| crystal | symmetry | system | theory | remark | result |
|---|---|---|---|---|---|
| Al5Mo | R-3c | 0.2 at.% excess Mo | PBEsol + transition-state theory with r²SCAN vibrations | the same calculation in r2SCAN missed its lab check on diffusion in compounds; a lower path may exist | local Arrhenius slope −kB ∂ln D/∂(1/T) at 300 °C for net-transport, non-tracer D of Mo along c 2.65 eV; lg D of Mo parallel to c at 100 °C, mass-transport diffusivity rather than tracer diffusivity, D in cm² s⁻¹ -39.3; lg D of Mo parallel to c at 300 °C, mass-transport diffusivity rather than tracer diffusivity, D in cm² s⁻¹ -26.8; lg D of Mo parallel to c at 400 °C, mass-transport diffusivity rather than tracer diffusivity, D in cm² s⁻¹ -23.3 |
| Mo3Al | Pm-3n | 0.2 at.% excess Al | r²SCAN + transition-state theory with r²SCAN vibrations | this method missed its lab check on diffusion in compounds; a lower path may exist | diffusion activation energy Q of Mo for net transport, not tracer diffusion, at 300 °C 4.44 eV; log10 of the mass-transport (non-tracer) diffusion coefficient of Mo in cm²/s at 100 °C -61.7; log10 of the mass-transport (non-tracer) diffusion coefficient of Mo in cm²/s at 300 °C -40.7; log10 of the mass-transport (non-tracer) diffusion coefficient of Mo in cm²/s at 400 °C -34.9; diffusion prefactor D0 for net transport of molybdenum, not tracer 0.02 cm²/s; activation volume ΔV* of the net-transport diffusion coefficient of Mo (not the tracer coefficient) 0.65 atomic volumes |
| cubic Mo3Si | Pm-3n | stoichiometric crystal | r²SCAN + transition-state theory with r²SCAN vibrations | this method missed its lab check on diffusion in compounds; a lower path may exist | diffusion activation energy Q of Mo for net transport, not tracer diffusion, at 300 °C 3.44 eV; log10 of the mass-transport (non-tracer) diffusion coefficient of Mo in cm²/s at 100 °C -48.2; log10 of the mass-transport (non-tracer) diffusion coefficient of Mo in cm²/s at 300 °C -32.0; log10 of the mass-transport (non-tracer) diffusion coefficient of Mo in cm²/s at 400 °C -27.5; diffusion prefactor D0 for net transport of molybdenum, not tracer 0.02 cm²/s; activation volume ΔV* of the net-transport diffusion coefficient of Mo (not the tracer coefficient) 0.61 atomic volumes |
| Al8Mo3 | C2/m | stoichiometric crystal, cell with β = 101° | PBEsol + transition-state theory with r²SCAN vibrations | the same calculation in r2SCAN missed its lab check on diffusion in compounds; a lower path may exist | local Arrhenius slope −kB ∂ln D/∂(1/T) at 300 °C for net-transport, non-tracer D of Mo along c 5.01 eV; lg D of Mo parallel to c at 100 °C, mass-transport diffusivity rather than tracer diffusivity, D in cm² s⁻¹ -67.8; lg D of Mo parallel to c at 300 °C, mass-transport diffusivity rather than tracer diffusivity, D in cm² s⁻¹ -44.3; lg D of Mo parallel to c at 400 °C, mass-transport diffusivity rather than tracer diffusivity, D in cm² s⁻¹ -37.7 |
| cubic Mo | Im-3m | - | RPBE + transition-state theory with r²SCAN vibrations | the same calculation in r2SCAN missed its lab check on diffusion in compounds, but not in pure metals | diffusion activation energy Q of Mo for net transport, not tracer diffusion, at 300 °C 3.98 eV; log10 of the mass-transport (non-tracer) diffusion coefficient of Mo in cm²/s at 100 °C -55.1; log10 of the mass-transport (non-tracer) diffusion coefficient of Mo in cm²/s at 300 °C -36.4; log10 of the mass-transport (non-tracer) diffusion coefficient of Mo in cm²/s at 400 °C -31.2 |
| Mo5Si3 | I4/mcm | 0.2 at.% excess Si | RPBE + transition-state theory with r²SCAN vibrations | the same calculation in r2SCAN missed its lab check on diffusion in compounds; a lower path may exist | local Arrhenius slope −kB ∂ln D/∂(1/T) at 300 °C for net-transport, non-tracer D of Mo along c 2.36 eV; lg D of Mo parallel to c at 100 °C, mass-transport diffusivity rather than tracer diffusivity, D in cm² s⁻¹ -34.9; lg D of Mo parallel to c at 300 °C, mass-transport diffusivity rather than tracer diffusivity, D in cm² s⁻¹ -23.7; lg D of Mo parallel to c at 400 °C, mass-transport diffusivity rather than tracer diffusivity, D in cm² s⁻¹ -20.7 |